First-principles data

At the r2SCAN level, rhombohedral ordered PbZnS0.5Te1.5 in R3m shows a hole mass (harmonic mean over directions) of 0.345 m_e.

According to LDA, a two-dimensional crystal of ordered In0.5Ga0.5S0.5Se0.5 (under an in-plane biaxial strain of +1.5%) has a hole mass (harmonic mean over directions) of 0.607 m_e.